gaseous Hf(NMe2)3(OAc), name: (acetato)tris(dimethylamido)hafnium
functional: G0W0@ωB97X-D3(BJ)//ωB97X-D3(BJ)
remark: not checked against measurements
binding energy of occupied level 25 counted down from the HOMO, degenerate levels counted once: 33.3 eV

gaseous Mo(acac)2, name: bis(acetylacetonato)molybdenum
functional: G0W0@ωB97X-D3(BJ)//ωB97X-D3(BJ)
remark: not checked against measurements
binding energy of occupied level 25 counted down from the HOMO, degenerate levels counted once: 17.1 eV
binding energy of occupied level 26 counted down from the HOMO, degenerate levels counted once: 17.8 eV
binding energy of occupied level 27 counted down from the HOMO, degenerate levels counted once: 19.2 eV
binding energy of occupied level 28 counted down from the HOMO, degenerate levels counted once: 22.5 eV
binding energy of occupied level 29 counted down from the HOMO, degenerate levels counted once: 23.8 eV
binding energy of occupied level 30 counted down from the HOMO, degenerate levels counted once: 24.5 eV